Calculations on the (11-20) surface of Hf4SnC2Se [P-6m2] (8.4 Å film) with DFT (PBEsol) yield a surface energy of 2.27 J m-2.